[r2SCAN meta-GGA] BiSiAsO5 (R3, No. 146): ΔEf = -1.8 eV/atom